First-principles data

mullite-type Bi2Ga4O9, (201) surface plane by DFT-r2SCAN → surface energy 1.03 J/m²
chalcopyrite BeSiAs2 (I-42d) by perturbation theory (r2SCAN) → high-frequency dielectric constant used as input to AMSET 9.6
Nd2SnTe (I41/amd) by DFT-HSE06 (remark: 4f levels left out) → calculated electronic band gap 0.00 eV
ordered Mg0.5Hg0.5Te (I-42d) by DFT-r2SCAN → B_0 39 GPa
Gd4Al4O11 (Pm) by r2SCAN+rVV10, with PBEsol's ε∞ → largest squared coupling factor of the longitudinal thickness mode 0.2 %, maximum piezoelectric voltage constant g_33 6.8 mV m/N, (e31,f²/ε)_max 1.4 GPa, maximum thickness-shear electromechanical coupling coefficient k² 0.6 %
Cu2MgSiTeS3 (Cm), (021) surface plane by DFT-r2SCAN → surface energy 0.46 J/m²
AgSb2As (P4mm) by r2SCAN+rVV10 → cell volume per atom 23.9 A^3/atom
AgIn3Sb2Se2 (P-4m2) by r2SCAN+rVV10 → B_0 49 GPa